- TaSi2 in P6222, No. 180, sulfur trapped by the tantalum vacancy, S adjacent to 5 Si and 1 Ta: r²SCAN (remark: rough, from a coarse k-mesh) V_rel 5.1 Å³